{"formula": "monoclinic Ag2Se3STa2O14", "sg": "No. 6", "xc": "r2SCAN+D3(BJ)", "energy of mixing from AgSe2TaO7 and AgS2TaO7 in the Cmcm structure [meV/atom]": 1.236}